* Ca3V2Si4O14 [C2/c]: r2SCAN+U hole effective mass at 2° from the c* axis 46 m₀
* Na2CaRuO4 [Imma]: r²SCAN hole effective mass along a 0.89 m₀, m_h* (∥ b) 4.1 m₀